Simulation summary

Within r2SCAN meta-GGA, V$_{Al}^{0}$ in ordered Ga$_{0.75}$Al$_{0.25}$P$_{0.5}$Sb$_{0.5}$ [Amm2] (32-atom cell, from the pure elements) is found to have an E$_{form}$ of 2.84 eV.